Simulation summary

Calculations on rhombohedral PbAlBHfSe6 (#146) with PBEsol yield a Debye temperature Θ_D from the average sound velocity of 176.5 K. With PBEsol, we obtain for Al2B4As3Sb3 (P3m1) a Debye temperature Θ_D from the average sound velocity of 435.9 K and a directionally averaged hole effective mass (harmonic mean) of 0.252 mₑ.